First-principles data

WSiC2 (P3m1), under +1.5% shear between [1-100] and [0001] by GGA-PBEsol → average DOS within approximately ±0.2 eV of the Fermi level 0.333 states/eV per atom, strain energy Es 0.400 meV per atom, τ 0.788 GPa
Li2NiAlO4 (C2/m) by GGA-PBE → average DOS within approximately ±0.2 eV of the Fermi level 0.247 states/eV per atom, spin polarization around the Fermi energy 99.99 %, maximum site-projected spin moment 0.774 Bohr magnetons
beta-Sn (I41/amd), +1% biaxial strain in the (001) plane by GGA-PBEsol → average DOS within approximately ±0.2 eV of the Fermi level 0.477 states/eV per atom, mean magnitude of the group velocity on the Fermi surface 12.80 10⁵ m/s, strain energy Es 1.934 meV per atom, mean in-plane stress σ∥ (positive = tensile) 1.114 GPa
NaCl-type CdTe by GGA-PBE → average DOS within approximately ±0.2 eV of the Fermi level 0.440 states/eV per atom, mean magnitude of the group velocity on the Fermi surface 5.422 10⁵ m/s, Voigt–Reuss–Hill shear modulus 19.40 GPa, isotropic Young's modulus in the Voigt–Reuss–Hill (VRH) scheme 51.13 GPa, C11 83.12 GPa, C12 28.73 GPa; vs experiment: CdTe (F-43m): shear modulus = 14.2 GPa, Young's modulus = 37.3 GPa